Simulation summary

The tin–tantalum complex (Sn_Hf–Ta_Hf) in monoclinic hafnia (total spin moment of 0 μB in the +1 charge state and 1 μB in the 0 charge state, with a metastable structure in the 0 charge state) was studied in HSE (remark: one charge is never the lowest (negative U)), where its transition level above valence band (+1/0) equals 4.62 eV and its transition level below conduction band (+1/0) equals 1.10 eV. The carbon–carbon complex (C_Si–C_Si) in 4H-silicon carbide (lowest-energy configuration for each charge state) was studied in HSE (remark: the pair may not be bound; not checked against measurements), where its transition level above valence band (+1/0) equals 0.22 eV, its pressure coefficient of the transition level's height above the valence band (+1/0) equals -26 meV/GPa and its pressure coefficient of the transition level's depth below the conduction band (+1/0) equals 28 meV/GPa. Iridium substituting for aluminum (Ir_Al) in YAG (yttrium aluminum garnet) (at the 16a Wyckoff position with 6 O nearest neighbours, average distance 1.92 Å) was studied in G₀W₀@r²SCAN + r²SCAN relaxation energies (remark: spin-orbit coupling matters here, and is left out; less sure for a partly filled d or f shell; the host's gap may be too narrow; not converged with the cell's size; not checked against measurements), where its transition level above valence band (+1/0) equals 3.13 eV. An interstitial fluorine atom (Fᵢ) in tantalum(V) nitride in Cmcm, no. 63 was studied in HSE (remark: a lower state may be missing; the guest may have taken a host atom's site; an unsure finite-size correction; this method missed its lab check), where its transition level above valence band (+5/+3) equals 0.79 eV and its transition level below conduction band (+5/+3) equals 1.48 eV. Hafnium substituting for zinc (Hf_Zn) in ordered Mg₀.₅Zn₀.₅Se in P4̄m2, no. 115 (alloy with ordered site occupancies) was studied in r²SCAN+rVV10 with HSE06 band edges (remark: spin-orbit coupling matters here, and is left out; less sure for a partly filled d or f shell; the host's gap may be too narrow), where its transition level above valence band (+2/+1) equals 1.96 eV, its transition level below conduction band (+2/+1) equals 0.98 eV, its transition level above valence band (+1/0) equals 2.62 eV and its transition level below conduction band (+1/0) equals 0.33 eV. Within r²SCAN with HSE06 band edges, arsenic substituting for oxygen (As_O) in cubic scandia in Ia3̄, no. 206 (remark: an unsure finite-size correction; the carriers may be the host's own; a charge may not be stable; the host's gap may be too narrow; this method missed its lab check) is found to have a transition level above valence band (+7/+5) of 0.38 eV and a transition level below conduction band (+7/+5) of 5.32 eV. The scandium–nitrogen complex (Sc_Ga–Nᵢ) in hexagonal gallium(III) nitride (spin-polarized, total moment 2 μB at charge state +1 and 1 μB at charge state 0) was studied in r²SCAN (remark: this method missed its lab check), where its transition level above valence band (+1/0) equals 0.88 eV and its transition level below conduction band (+1/0) equals 1.48 eV. Within r²SCAN with HSE06 band edges, carbon substituting for oxygen (C_O) in magnesium aluminum oxide spinel in Fd3̄m, no. 227 (remark: an unsure finite-size correction; the host's gap may be too narrow) is found to have a transition level above valence band (+6/+4) of 1.18 eV and a transition level below conduction band (+6/+4) of 6.00 eV. Within HSE, platinum substituting for lanthanum (Pt_La) in cubic lanthana (24d site, 6-fold O coordination, mean distance 2.45 Å) (remark: spin-orbit coupling matters here, and is left out; less sure for a partly filled d or f shell; r2SCAN misplaces the host's 4f levels; a charge may not be stable; the host's gap may be too narrow) is found to have a transition level above valence band (+1/0) of 1.69 eV, a transition level below conduction band (+1/0) of 3.25 eV, a transition level above valence band (0/-1) of 1.89 eV and a transition level below conduction band (0/-1) of 3.05 eV. An interstitial tantalum atom (Taᵢ) in luzonite-type Ga₀.₇₅Al₀.₂₅As (alloy with ordered site occupancies) was studied in r²SCAN with HSE06 band edges (remark: a lower state may be missing; spin-orbit coupling matters here, and is left out; less sure for a partly filled d or f shell), where its transition level above valence band (+2/+1) equals 0.84 eV, its transition level below conduction band (+2/+1) equals 0.83 eV, its transition level above valence band (+1/0) equals 1.23 eV and its transition level below conduction band (+1/0) equals 0.44 eV. Within HSE, the oxygen–oxygen complex (Oᵢ–Oᵢ) in beta-silicon nitride (total spin moment of 0 μB in the -2 charge state and 1 μB in the -3 charge state, with a metastable structure in the -2 charge state) (remark: one charge is never the lowest (negative U); the pair isn't bound at some charges) is found to have a transition level above valence band (-2/-3) of 3.39 eV and a transition level below conduction band (-2/-3) of 2.38 eV. Within r²SCAN with HSE06 band edges, nickel substituting for aluminum (Ni_Al) in ordered Ga₀.₂₅Al₀.₇₅P in P4̄3m, no. 215 (alloy with ordered site occupancies) (remark: less sure for a partly filled d or f shell; a charge may not be stable; this method missed its lab check) is found to have a transition level above valence band (-1/-2) of 2.11 eV and a transition level below conduction band (-1/-2) of 0.19 eV. An interstitial gold atom (Auᵢ) in zircon (ZrSiO₄) was studied in G₀W₀@r²SCAN + r²SCAN relaxation energies (remark: a lower state may be missing; spin-orbit coupling matters here, and is left out; less sure for a partly filled d or f shell; the carriers may be the host's own; the host's gap may be too narrow; not converged with the cell's size; not checked against measurements), where its transition level above valence band (+2/+1) equals 1.76 eV. C on Mg's site in rutile MgF2 in P42/mnm was studied in HSE (remark: the host's gap may be too narrow), where its transition level above valence band (+2/+1) equals 4.46 eV, its transition level below conduction band (+2/+1) equals 5.00 eV, its transition level above valence band (+1/0) equals 4.91 eV, its transition level below conduction band (+1/0) equals 4.56 eV, its transition level above valence band (0/-1) equals 5.82 eV and its transition level below conduction band (0/-1) equals 3.64 eV. Within r²SCAN, an aluminum–nitrogen divacancy (V_Al–V_N) in 2H-aluminum nitride (total spin moment of 1 μB in the +3 charge state and 0 μB in the +2 charge state, with a metastable structure in the +2 charge state) (remark: the spin is unsure; may be a broken-symmetry spin state; one charge would lose its carrier to a band; this method missed its lab check) is found to have a transition level above valence band (+3/+2) of -0.19 eV and a transition level below conduction band (+3/+2) of 5.10 eV. interstitial Zr inside the layer in free-standing monolayer ZrNCl (β) was studied in dielectric-dependent range-separated hybrid r²SCAN (remark: the same atoms are lower as another defect; a charge is only barely stable; such values missed their lab check), where its transition level above valence band (+1/0) equals 2.47 eV, its transition level below conduction band (+1/0) equals 1.42 eV and its transition level relative to the vacuum level (+1/0) equals -5.50 eV.